When HfRh2Cu (P4/mmm) is calculated with LDA, the near-Fermi-level density of states (DOS, window half-width ≈ 0.4 eV) is 0.856 states/eV per atom.
We ran rev-vdW-DF2 on Al substituting for Ga in Sc₄Ru₂GaSn (#166) (1 out of 4) and found that its near-Fermi-level density of states (DOS, window half-width ≈ 0.4 eV) is 0.521 states/eV per atom.
We ran r2SCAN on TiTa₂Ru₆Al₃ (#164) and found that its near-Fermi-level density of states (DOS, window half-width ≈ 0.4 eV) is 0.470 states/eV per atom.
We ran PBEsol on a neutral Ni vacancy (next to 10 Ni and 2 Zn) in Ni₇Zn (#225) (periodic cell with 32 atoms) and found that its near-Fermi-level density of states (DOS, window half-width ≈ 0.4 eV) is 1.315 states/eV per atom, its electron spin polarization in an energy window around E_F is -46.11 %, its total magnetic moment per cell is 12.96 μ_B and its max. atomic spin moment m_s is 0.595 μ_B.